First-principles data

## a-HfO2 slab with 6.7 surface OH per nm², reaction O-H* + SiMe2(C2H4CF3)(NMe2) → O-SiMe2(C2H4CF3)* + HNMe2 (SiMe2(C2H4CF3)(NMe2) = (dimethylamino)dimethyl(3,3,3-trifluoropropyl)silane), 1.19 nm² cell
optB88-vdW//r²SCAN+rVV10 results
remark: r2SCAN+rVV10 missed its lab check on barriers; a higher saddle may lie on the way; one patch of a glass that a learned potential made
activation barrier (from the adsorbed state): 0.87 eV
transition-state energy (relative to the separated reactants): -0.56 eV

## TiN(111), with a full layer of O in the places of the next N, and H on one O in three, reaction O-H* + Hf(MeCp)2Me(OMe) → O-Hf(MeCp)2(OMe)* + CH4 (Hf(MeCp)2Me(OMe) = methoxo(methyl)bis(methylcyclopentadienyl)hafnium), 1.62 nm² cell, gas at 10 Pa
transition-state theory on optB88-vdW//r²SCAN+rVV10 results
remark: r2SCAN+rVV10 missed its lab check on sticking probabilities; a lower path may exist
Arrhenius activation energy of the reaction from the adsorbed state (250 °C): 0.90 eV
log10 of the rate constant of the reaction from the adsorbed state in s⁻¹ (250 °C): 3.7
log10 of the reverse rate constant in s⁻¹ (250 °C): -5.1
log10 of the reaction probability per collision (250 °C): -3.7

## bare W(110), reaction Mo(cht)(CO)3 → Mo(cht)(CO)2* + CO* (Mo(cht)(CO)3 = tricarbonyl(cycloheptatriene)molybdenum) at a full inhibitor layer of butanal (bound by butanal → C4H7O* + ½ H2; 4.0 per nm²), less one molecule per cell,, 1.48 nm² cell, gas at 10 Pa
transition-state theory on rev-vdW-DF2//r²SCAN+rVV10 results
remark: not checked against measurements; a higher saddle may lie on the way; a spectator ligand has slipped on or left its metal; from a constrained structure, not a true saddle; the inhibitors move aside, over an unknown barrier; with estimated vibrations
log10 of the reverse rate constant in s⁻¹ (250 °C): 7.5

## amorphous SiO2 with 4.1 OH per nm², reaction O-[C3H9Si]* + Si(NCO)4 → O-Si(NCO)3* + [C3H9Si]NCO at a full inhibitor layer of (dimethylamino)trimethylsilane (bound by SiMe3(NMe2) + H* → SiC3H9* + C2H7N; 2.8 per nm²), 1.45 nm² cell
HSE06-D3(BJ)//r²SCAN+rVV10 results
remark: not checked against measurements; an unconfirmed saddle; one patch of a glass that a learned potential made; the slab has a lower form
transition-state energy (relative to the separated reactants): 1.88 eV
activation barrier (from the adsorbed state): 2.65 eV

## bare Ru(0001), reaction C4H11OSi* + H2 → SiMe3(OMe) + H* at a full inhibitor layer of methoxytrimethylsilane (bound by SiMe3(OMe) → SiC4H11O* + ½ H2; 2.5 per nm²), 1.57 nm² cell
optB88-vdW//r²SCAN+rVV10 results
remark: r2SCAN+rVV10 missed its lab check on layers' densities and losses; some of the layer's molecules broke further as it was packed
reaction energy (from the separated reactants to the adsorbed products): -0.68 eV
reaction energy (from the separated reactants to the separated products): 0.21 eV
desorption energy of the gaseous product: 0.89 eV

## molybdenum (110) surface with an ordered (2×1) oxygen adlayer in three-fold hollows at half-monolayer coverage, HfCl4 adsorbed, 1.12 nm² cell
r²SCAN+rVV10 results
shortest distance from the molecule's Hf to the surface's Mo: 3.17 Å

## Cu(111) (clean surface), reaction Hf(OiPr)4 → C12H27HfO4* + H* (by C-H scission; Hf(OiPr)4 = tetraisopropoxohafnium) at a full inhibitor layer of acetic acid (bound by AcOH → C2H3O2* + ½ H2; 6.7 per nm²), less one molecule per cell,, 1.48 nm² cell
r²SCAN+rVV10 results
remark: the inhibitors move aside, over an unknown barrier
Bader charge of the reacting C atom at the transition state: 0.82 e
Bader charge of the reacting H atom at the transition state: -0.20 e